Calculated properties

Calculations on zinc-doped TiO2 in the rutile phase (1 Zn replacing Ti, 1 Zn interstitial, 16-f.u. cell) (lowest-energy configuration found, relaxed to zero stress, space group Cm) with r2SCAN+rVV10 (remark: not checked against measurements; the rutile cell can't hold a distortion that may lower it) yield a mean distance between titanium and its coordinating neighbours of 1.947 Å, a d_min of Ti bonds of 1.812 Å, an effective CN of Ti atoms of 5.6, a maximum titanium offset with respect to its site in the ideal structure of 0.29 Å, a mean distance between zinc and its coordinating neighbours of 1.999 Å and a d_min of Zn bonds of 1.886 Å.
Calculations on an O atom (bonded to 3 In and 1 Zn at 2.10 to 2.22 Å) in amorphous In-Zn-O with In:Zn = 2:1 (melt-quench model no. 3, without defects) with LAK on r2SCAN geometries (remark: such values missed their lab check; a learned potential made the glass) yield a ¹⁷O C_Q of -2.13 MHz.
With r2SCAN, we obtain for a N–vacancy defect pair (NO–VO) in corundum (Al2O3) (N↑ − N↓ equivalent to 0 μB at q = +3 and 1 μB at q = +2, higher-lying local minimum at q = +2) (remark: it has rearranged away from the named sites; such values missed their lab check) a reorganisation energy λ for q = +2, starting at the q = +3 equilibrium geometry of 4.63 eV.
Calculations on the reaction 1/2 I2(g) → I(surface) on TiN(100) surface carrying 1.4 adsorbed iodine atoms per nm², with no adsorbates beforehand (surface unit cell of 0.71 nm²) with rev-vdW-DF2//r2SCAN+rVV10 (remark: not checked against measurements) yield an avg. reaction energy, zero to current coverage of -1.80 eV.
Calculations on a Zn atom (bonded to 4 O; 3.92 Å from the defect) at an O vacancy (charge 0; the missing O was bonded to 2 In and 1 Ga; nearest metals Zn at 1.5 Å, Ga at 1.8 Å, In at 2.2 Å, In at 2.4 Å and In at 3.7 Å) in a-In–Ga–Zn–O with cation ratio In:Ga:Zn = 1:2:1 with r2SCAN (remark: such values missed their lab check; a learned potential made the glass) yield a ⁶⁷Zn NQCC (C_Q) of 16.8 MHz and an asymmetry parameter of the nuclear quadrupole interaction of 0.48.
With r2SCAN, we obtain for an excess carbon atom in a-Ta50C25N25 (in one cell, at the highest saddle of the easiest endless path, with nearby atoms N 1.92, Ta 2.10, Ta 2.16, Ta 2.18, Ta 2.33 Å away, without zero-point energy) (remark: not checked against measurements; a most stable site has a host atom moved to another place, and a lower one may have been missed; exchange with the host's own atoms wasn't searched, and may be easier; for H in metallic glasses such barriers are mostly above the measured ones; a learned potential made the glass) a diffusion activation energy of 3.46 eV.
With CCSD(T)//ωB97X-D3(BJ), we obtain for the gas-phase ion-pair formation e⁻ + SiEt(OMe)3 → Si(OMe)3⁺ + C2H5⁻ + e⁻ (remark: not checked against measurements) a thermochemical reaction threshold ΔE(0 K) of 10.25 eV.
Calculations on a substitutional Rh impurity at the Dy site in cubic dysprosium(III) oxide (substitutional site 8a, coordination number 6 with O ligands, mean bond length at the site 2.28 Å) with r2SCAN (remark: the spin is unsure) yield a non-4f unpaired-electron count for net charge -3 of 1 and a non-4f unpaired-electron count for net charge -4 of 0.0.
Calculations on the band of the bend of OH bonded to La and Si (one mode per cell) at the reacting site after the step La-O-H* + Hf(NMe2)4 → La-O-Hf(NMe2)3* + HNMe2 (earlier: LaCp3 binds at O-H and loses Cp as CpH, then H2O replaces the grafted group's Cp with OH, releasing CpH (twice)) on OH-terminated α-cristobalite SiO2(101) with 4.9 single Si-OH groups per nm² (1.6 nm² supercell) with PBEsol (remark: not checked against measurements; another conformer than in r2SCAN+rVV10; other bonds also changed, which the equation doesn't show; the product may have lower forms; rough, from few k-points) yield a total in-plane IR intensity per cell (both components added) of 29 km/mol.
With r2SCAN+rVV10, we obtain for a Si atom (bonded to 2 H and 2 N) of intact adsorbed SiH2(NHtBu)2 on pristine p(2×2)-reconstructed Si(100) with buckled dimers (at a coverage of 0.42/nm²) (remark: at best metastable, as a reacted form is lower) a distance from Si to its nearest bonded H neighbour of 1.47 Å, a maximum bond distance r_max(Si–H) of 1.48 Å, a distance from Si to its nearest bonded N neighbour of 1.69 Å, a maximum bond distance r_max(Si–N) of 1.86 Å and a height z (z = 0 at the top heavy atom of the adsorbate-free surface) of 1.5 Å.
Calculations on a Cl atom (bonded to La of the surface; accepting 4 H bonds from O; one of 2 alike) of reacted SiH2Cl2 (split into SiH2 (on O) and 2 × Cl (on La)) on hydroxylated hexagonal La2O3(0001) (10.0 OH/nm²) (at a coverage of 0.83/nm²) with r2SCAN ΔSCF on r2SCAN+rVV10 geometries (remark: not checked against measurements; one of several forms of this termination; the surface is metastable, as it has a lower form; other products may be lower) yield an initial-state term of ΔEB(Cl 2p3/2) relative to Cl attached to Si in SiH2Cl2 gas of -3.08 eV.
With harmonic transition-state theory on rev-vdW-DF2, we obtain for the reaction Zr(CH3)2Cp2* → Zr(CH3)Cp2* + CH3* on Si-terminated ZrSi2(021) (axes c < a < b) (remark: this method missed its lab check on barriers; the saddle is mainly another motion than the bond's breaking) a log10 of the forward rate constant in s⁻¹ at 200 °C of 6.2, a log10 of the forward rate constant in s⁻¹ at 300 °C of 7.4, a log10 of the forward rate constant in s⁻¹ at 400 °C of 8.2, a log₁₀(k_−1/s⁻¹), reverse step, per site with θ = 1 for each reacting adsorbate, T = 300 °C of -2.7 and a log10 of the reaction probability per gas-surface collision at 300 °C of -1.0.
With optB88-vdW//rev-vdW-DF2, we obtain for HCl* → Cl* + H* on NbSi2(10-12), Si termination, SiCl precoverage 3.9 nm⁻² (1.53 nm² surface supercell) (remark: the same calculation in rev-vdW-DF2 missed its lab check on clean surfaces' barriers; the clean surface's value is doubtful) a ΔEa,app (covered − clean), with gas-phase reference states of 0.15 eV.
Calculations on cubic GaSb (F-43m) (under uniaxial compression along [111], all other stress components relaxed) with r2SCAN yield a (V − V0)/V0 at 12% strain in compression of -6.2 % and a (V − V0)/V0 at 14% strain in compression of -7.3 %.
With LC-ωPBE-D3(BJ)/SMD//B3LYP-D4, we obtain for the aqueous Si–O cleavage reaction between NH2OH (reacting at its O site) and Si(OSiH3)F2-OSiH3 (a molecular model of SiO2) (1 M etchant, 3 more waters treated explicitly, associative channel) (remark: this method missed its lab check) a ΔG‡ at 25 °C (maximum rise in G from the reactants or any prior minimum) of 45.1 kJ mol⁻¹.
With ωB97M-V/SMD//B3LYP-D4, we obtain for Ge–Si bond cleavage in Ge(SiH3)(OH)2-SiH3 (a cluster model of SiGe) by OH⁻ in aqueous solution (1 extra explicit H2O, 1 M etchant, associative mechanism) (remark: this method missed its lab check; with so few waters the barrier may be far off; ωB97M-V's barriers for Ge and SiGe are far above those from measured etch rates) a gas-phase electronic energy term in the Gibbs free energy barrier ΔG‡ at 25 °C of 43.4 kJ mol⁻¹, an implicit solvation contribution to the free energy barrier at 25 °C of 29.0 kJ mol⁻¹, a ΔZPE term of the free-energy barrier ΔG‡ at 25 °C of -14.6 kJ mol⁻¹, a ΔH_therm contribution to ΔG‡(25 °C) of -2.0 kJ mol⁻¹ and a ΔG‡ − ΔH‡ at 25 °C (entropic term, −TΔS‡) of 3.4 kJ mol⁻¹.